chromium palladium arsenide CrPdAs (Pnma, #62) | v2-sregTM | density of states within about 0.4 eV of the Fermi level: 0.306 states/eV per atom | spin polarisation near the Fermi level: 53.89 % | largest spin moment on one atom: 3.152 μB
V2Pt9Au intermetallic (P4/mmm, #123), neutral gold antisite on the vanadium site, 24 atoms per supercell | r2SCAN (remark: doubtful) | density of states within about 0.4 eV of the Fermi level: 0.919 states/eV per atom | spin polarisation near the Fermi level: 6.72 % | net spin moment of the cell: 1.011 μB | largest spin moment on one atom: 1.349 μB
zirconium tin telluride ZrSnTe4 (Cmc21, #36) | HSE06 (remark: doubtful: it includes the strain energy of another functional's geometry) | formation energy: -0.66 eV per atom
silver copper tin sulfide Ag2CuSnS4 (I-4, #82), bismuth substitutional on tin, sublattice concentration 1/4 | PET-MAD-S 1.6 (machine-learned potential) | substitution energy: 1.20 eV
Re2SSe2Te (P-1, #2), chromium substitutional on rhenium (next to 3 Re, 1 S, 3 Se and 2 Te), sublattice concentration 1/12 | LDA | net spin moment of the cell: 0.996 μB | largest spin moment on one atom: 0.982 μB
Ag4Sn intermetallic (I4/m, #87), (110) surface, t_film = 9.2 Å | HSE06 (remark: doubtful: it includes the strain energy of another functional's geometry) | surface energy: 0.86 J/m²
cesium gallium hydride CsGaH4 (Pnma, #62), (100) surface, t_film = 4.9 Å | r2SCAN (remark: doubtful: the cells may differ in a second way, such as a distortion that only some of them made, so their differences needn't come from the stated change) | calculated smallest direct gap: 5.634 eV
Nb2MoWO10 (P-4m2) | N12-SX | density of states within about 0.4 eV of the Fermi level: 0.229 states/eV per atom